Crystal; System; Theory; Average B–N bond length over 3 bonds to the defect B [Å]; Total spin magnetic moment [μ_B]
alpha-GaN; defect pair of a substitutional boron impurity at the gallium site and a substitutional tin impurity at the gallium site, q = +1, point group C1; DFT (r2SCAN); 1.651; 0